{"formula": "Ir2RhAg", "sg": "#25", "xc": "GGA-PBEsol", "remark": "without LO-TO splitting", "highest optical phonon frequency at Γ [1/cm]": 220}